DFT results

HSE12s predicts that YTiVIr2 in F222, orthorhombic has a density of states N(E) averaged over approximately EF ± 0.4 eV of 0.552 states/eV per atom.

MS0 gives Ca3Mg4La(110) in P4/mmm, tetragonal (13.8 Å film) (remark: doubtful) a density of states N(E) averaged over approximately EF ± 0.2 eV of 0.933 states/eV per atom.

r2SCAN meta-GGA predicts that NaBeP in P-6m2, hexagonal has a calculated VBM–CBM gap of 1.06 eV.

r2SCAN meta-GGA gives the (110) surface of Sc4Rh3Cu in P4/mmm (9.0 Å film) an average distance from each atom to its closest neighbor of 2.685 Å, a film thickness t from the outermost nuclear positions of 6.914 Å and a smallest interatomic separation of 2.625 Å.

DFT (PBEsol) gives a neutral Co-on-Sc antisite in Sc2Co3Si in P63/mmc (36-atom cell) a density of states N(E) averaged over approximately EF ± 0.4 eV of 1.061 states/eV per atom, a spin polarization near the Fermi level of -13.56 %, a total spin moment ms of the cell of 3.564 μ_B and a max. atomic spin moment ms of 1.341 μ_B.

r2SCAN meta-GGA predicts that La3TlC in Pm-3m, cubic has a density of states N(E) averaged over approximately EF ± 0.4 eV of 0.627 states/eV per atom.

SOGGA predicts that MnS6F2 in C2/m, monoclinic (remark: not the ground state; doubtful: it includes the strain energy of another functional's geometry) has a ΔEf of -0.58 eV/atom.

r²SCAN+rVV10 predicts that a Se_I center (next to 2 Ca and 1 Sr) in a sheet of Sr2CaI6 (1 in 18) has a total spin moment ms of the cell of 1 μ_B and a max. atomic spin moment ms of 0.603 μ_B.